First-principles data

TiNb$_{3}$C$_{2}$Ge$_{2}$ [P3m1]; DFT-PBEsol; density of states within about 0.2 eV of the Fermi level 0.473 states/eV per atom; shear modulus (Hill average) 90.64 GPa; Young's modulus (Hill average) 235.3 GPa; elastic constant C11 271.8 GPa; elastic constant C12 140.0 GPa; elastic constant C13 161.8 GPa
Rh3Zn2Sb [P-3m1], (11-20) surface, 8.7 Å film; DFT-HSE06; density of states within about 0.2 eV of the Fermi level 0.320 states/eV per atom
Ta$_{2}$HfC$_{2}$(010) surface [Immm], 4.3 Å film; DFT-r2SCAN; density of states within about 0.2 eV of the Fermi level 0.566 states/eV per atom
TaNb2VN4 [P3m1], (11-20) surface, 4.3 Å film; optPBE-vdW (remark: doubtful: the cells may be in different spin or electronic states, so their differences needn't come from the stated change); density of states within about 0.2 eV of the Fermi level 0.825 states/eV per atom
RhFeTi$_{4}$(101) surface [P4/mmm], 11.4 Å film; DFT-HSE06; density of states within about 0.2 eV of the Fermi level 0.555 states/eV per atom
CrV, (010)-oriented film, about 10 Å thick ({110} on the underlying cubic axes), with Fe for the outermost Cr; TM; density of states within about 0.2 eV of the Fermi level 0.888 states/eV per atom
Ti$_{5}$Si [R32]; DFT (LDA); density of states within about 0.2 eV of the Fermi level 0.964 states/eV per atom
FeAlGe [P4/nmm], (001) surface, 5.5 Å film; DFT-r2SCAN; density of states within about 0.2 eV of the Fermi level 0.731 states/eV per atom
MoSnSe$_{4}$ [Cm], free-standing 2D crystal, 1 layer; DFT-r2SCAN; density of states within about 0.2 eV of the Fermi level 0.342 states/eV per atom
Zn$_{2}$Pt$_{2}$Ti [C2/m]; HSEsol; density of states within about 0.2 eV of the Fermi level 0.346 states/eV per atom
AgLa$_{6}$Mg$_{5}$(100) surface [Cmmm], 8.2 Å film; DFT-HSE06; density of states within about 0.2 eV of the Fermi level 0.829 states/eV per atom
Sn$_{2}$Ag$_{2}$Mg$_{2}$Sr(10-10) surface [R-3m], 5.4 Å film; r2SCAN+D3(BJ); density of states within about 0.2 eV of the Fermi level 0.327 states/eV per atom
AlCuNiCo(110) surface [F-43m], 7.9 Å film; DFT-r2SCAN; density of states within about 0.2 eV of the Fermi level 0.516 states/eV per atom; spin polarisation near the Fermi level -20.59 %; largest spin moment on one atom 1.576 μB
Co$_{2}$La$_{2}$Mg$_{3}$(100) surface [C2/m], 14.9 Å film; DFT-r2SCAN; density of states within about 0.2 eV of the Fermi level 0.786 states/eV per atom; spin polarisation near the Fermi level -12.50 %; largest spin moment on one atom 1.362 μB
AlZn$_{2}$Sc$_{2}$(100) surface [P4/mbm], 10.1 Å film; DFT-r2SCAN (remark: doubtful); density of states within about 0.2 eV of the Fermi level 0.770 states/eV per atom
IrThSi$_{3}$(100) surface [I4mm], 4.2 Å film; HSEsol; density of states within about 0.2 eV of the Fermi level 0.396 states/eV per atom
Mg4Sc5Al [P4/mmm], (110) surface, 5.0 Å film; HISS; density of states within about 0.2 eV of the Fermi level 0.883 states/eV per atom
CuAu$_{2}$, (001)-oriented film, about 11 Å thick, with Pd for the outermost Au; HISS; density of states within about 0.2 eV of the Fermi level 0.255 states/eV per atom
Co2AlSi2 [P-3m1], (10-10) surface, 13.5 Å film; DFT (LDA); density of states within about 0.2 eV of the Fermi level 0.403 states/eV per atom
Zr$_{2}$HfC$_{3}$(110) surface [I4/mmm], 9.3 Å film; DFT-PBEsol; density of states within about 0.2 eV of the Fermi level 0.174 states/eV per atom
YbCu2Si2 [I4/mmm]; v2-sregTM; density of states within about 0.2 eV of the Fermi level 0.296 states/eV per atom
AgBaSi(11-20) surface [P6$_{3}$/mmc], 10.9 Å film; DFT-HSE06; density of states within about 0.2 eV of the Fermi level 0.676 states/eV per atom
ZnCuBa$_{2}$ [P6$_{3}$/mmc]; DFT-r2SCAN; density of states within about 0.2 eV of the Fermi level 0.860 states/eV per atom
Zn$_{6}$Zr$_{5}$Y(001) surface [Immm], 21.2 Å film; HISS; density of states within about 0.2 eV of the Fermi level 0.460 states/eV per atom
Ni$_{4}$GdAs$_{2}$(001) surface [P4$_{2}$/mnm], 9.3 Å film; HSE12s; density of states within about 0.2 eV of the Fermi level 0.158 states/eV per atom; spin polarisation near the Fermi level 77.88 %; largest spin moment on one atom 7.199 μB
NiCo$_{2}$PdGe$_{2}$(11-20) surface [P3m1], 4.0 Å film; EV93; density of states within about 0.2 eV of the Fermi level 0.771 states/eV per atom; spin polarisation near the Fermi level -37.02 %; largest spin moment on one atom 1.689 μB
Pd$_{3}$Co$_{5}$(11-20) surface [P3m1], 6.5 Å film; HISS (remark: doubtful: the run may have ended in a false, metastable or unconverged electronic or spin state); density of states within about 0.2 eV of the Fermi level 0.197 states/eV per atom; spin polarisation near the Fermi level 15.08 %; largest spin moment on one atom 2.318 μB
ScYTe(100) surface [P4/nmm], 10.5 Å film; DFT-r2SCAN; density of states within about 0.2 eV of the Fermi level 0.823 states/eV per atom
In$_{2}$IrBa(11-20) surface [R3m], 7.0 Å film; HSEsol; density of states within about 0.2 eV of the Fermi level 0.325 states/eV per atom
La5FeAg2, (010) film, about 12 Å thick (on the ordered crystal's own axes), with Y for the outermost La; DFT (LDA); density of states within about 0.2 eV of the Fermi level 1.079 states/eV per atom
BiCuBa [I4$_{1}$md]; DFT-PBEsol; density of states within about 0.2 eV of the Fermi level 0.124 states/eV per atom; shear modulus (Hill average) 25.52 GPa; Young's modulus (Hill average) 64.38 GPa; elastic constant C11 78.98 GPa; elastic constant C12 21.70 GPa; elastic constant C13 27.52 GPa
Ni$_{2}$NbSi$_{2}$(100) surface [I4/mmm], 7.2 Å film; DFT-HSE06; density of states within about 0.2 eV of the Fermi level 0.567 states/eV per atom